Computed values

formula, symmetry, system, measured, theory, remark, result
Hf₃N₂O₃, #63, uniaxially strained by -1.5% along [100], -, DFT (PBE), -, hole effective mass (harmonic mean over directions) 0.885 m0
GeO₈Si₃, #5, "under biaxial strain of +1% in the (001) plane, other dimensions fixed", -, DFT (PBE), -, hole effective mass (harmonic mean over directions) 2.362 m0; energy relative to the unstrained structure 0.313 meV per atom; mean in-plane normal stress in the tension-positive convention 0.545 GPa
Mg2HfSnO6, P4/mmm, -, -, DFT (PBEsol), doubtful, hole effective mass (harmonic mean over directions) 1.719 m0
brannerite-type zinc metavanadate, -, -, -, DFT-LDA, -, hole effective mass (harmonic mean over directions) 1.132 m0
laurionite (ClHOPb), -, strained +2.25% in shear between [001] and [010], -, rev-vdW-DF2, -, hole effective mass (harmonic mean over directions) 1.556 m0; energy relative to the unstrained structure 0.160 meV per atom; shearing stress (τ) 0.151 GPa
NbO₅Ta, #12, "-3.6% strain along the [010] axis, no transverse cell relaxation", -, DFT (PBEsol), doubtful, hole effective mass (harmonic mean over directions) 1.751 m0
BiSbSnTe₄, #160, -, -, optB86b-vdW, doubtful: the gap is so narrow that the bands may be inverted, hole effective mass (harmonic mean over directions) 0.069 m0
InN₄ScY₂, #8, uniaxially strained by -2.25% along [100], -, DFT-LDA, -, hole effective mass (harmonic mean over directions) 0.592 m0
PtSe₆SnZr, #146, -, -, rev-vdW-DF2, -, hole effective mass (harmonic mean over directions) 0.400 m0
LaMgMoO₆Tl, #216, -, -, DFT-LDA, -, hole effective mass (harmonic mean over directions) 1.036 m0
HfZrO4, Pc, "-2.4% biaxial strain in the (001) plane, other dimensions held", -, DFT (PBEsol), doubtful, hole effective mass (harmonic mean over directions) 1.509 m0
Ge₂SSe, #31, -, -, GLLB-SC, -, hole effective mass (harmonic mean over directions) 0.405 m0
Ge₂HfO₈Sn, #35, -, -, DFT (PBEsol), -, hole effective mass (harmonic mean over directions) 1.641 m0; Voigt–Reuss–Hill shear modulus 110.5 GPa; polycrystalline Young's modulus (Hill) 282.8 GPa; ν_VRH 0.280; polycrystalline longitudinal sound velocity 7.048 km/s
MnS₃Zn₂, #119, -, -, r²SCAN+rVV10, -, hole effective mass (harmonic mean over directions) 0.901 m0; largest atomic spin magnetic moment 3.993 μ_B
In4Ga3AlN8, P-4, "+3% biaxial strain in the (001) plane, other dimensions held", -, DFT (PBEsol), -, hole effective mass (harmonic mean over directions) 0.141 m0; energy relative to the unstrained structure 23.68 meV per atom; mean in-plane normal stress in the tension-positive convention 9.222 GPa
CdMn2O4, I41/a, -, -, r2SCAN meta-GGA, not the ground state, hole effective mass (harmonic mean over directions) 1.771 m0; largest atomic spin magnetic moment 3.748 μ_B
tetragonal lanthanum vanadate, #141, -, -, DFT (PBEsol), doubtful, hole effective mass (harmonic mean over directions) 1.481 m0
CdO₈W₂Zn, #3, "biaxial ε∥ = -2%, (001) plane", -, vdW-DF-cx, doubtful, hole effective mass (harmonic mean over directions) 1.379 m0
GeMg₂N₄Sn, #7, "biaxial ε∥ = -1%, (001) plane", -, DFT (PBE), -, hole effective mass (harmonic mean over directions) 0.521 m0; energy relative to the unstrained structure 2.153 meV per atom; mean in-plane normal stress in the tension-positive convention -2.494 GPa
orthorhombic tin selenide, #62, -, "hole mass = 0.15 m_e (orthorhombic, density-of-states)", LDA (VWN), "doubtful: the k-points may have missed a band edge, or a crossing of bands", hole effective mass (harmonic mean over directions) 0.262 m0
WMo3S8, P-6m2, -, -, rVV10, -, hole effective mass (harmonic mean over directions) 0.789 m0; Voigt–Reuss–Hill shear modulus 36.52 GPa; polycrystalline Young's modulus (Hill) 90.59 GPa; elastic stiffness c11 211.2 GPa; elastic stiffness c12 54.57 GPa
BiSc3Se3Te3, -, sheet, -, DFT (PBEsol), -, hole effective mass (harmonic mean over directions) 0.349 m0
BiSbSe₃, #160, -, -, r²SCAN+D3(BJ), -, hole effective mass (harmonic mean over directions) 0.243 m0; Voigt–Reuss–Hill shear modulus 21.69 GPa; polycrystalline Young's modulus (Hill) 53.93 GPa; elastic stiffness c11 88.70 GPa; elastic stiffness c12 25.38 GPa
kesterite Ag₂Se₄SiZn, -, uniaxially strained by -1% along [100], -, DFT (PBE), doubtful, hole effective mass (harmonic mean over directions) 0.283 m0
MgS₁₀Zn, #12, cell parameters taken from MgCdS₁₀, -, PBE+D3(BJ), doubtful, hole effective mass (harmonic mean over directions) 0.617 m0
InO₄ScZn, #160, "under biaxial strain of +2.25% in the (112̄0) plane, other dimensions fixed", -, DFT (PBEsol), -, hole effective mass (harmonic mean over directions) 1.934 m0; mean in-plane normal stress in the tension-positive convention 6.816 GPa
YScAlN3, C2/m, -, -, optB88-vdW, -, hole effective mass (harmonic mean over directions) 0.411 m0
CuH₂O₂Rb, #5, -, -, DFT (PBEsol), doubtful, hole effective mass (harmonic mean over directions) 7.357 m0
F₈Mg₃Zn, #71, -, -, DFT (PBEsol), doubtful, hole effective mass (harmonic mean over directions) 2.801 m0
wurtzite aluminum antimonide, -, "biaxial ε∥ = +2.25%, (0001) plane", "unstrained AlSb (zincblende, F-43m): hole mass = 0.4 m_e (300 K)", DFT-LDA, -, hole effective mass (harmonic mean over directions) 0.167 m0; energy relative to the unstrained structure 10.66 meV per atom; mean in-plane normal stress in the tension-positive convention 2.597 GPa
Pb5SnS3Se3, Cm, -, -, DFT (PBE), doubtful, hole effective mass (harmonic mean over directions) 0.151 m0
BC8 carbon, -, -, "C (diamond, Fd-3m): hole mass = 1.1 m_e (single crystal, 1e+16 carriers per cm³, 300 K, type IIb, p-type, optical)", rSCAN, -, hole effective mass (harmonic mean over directions) 0.454 m0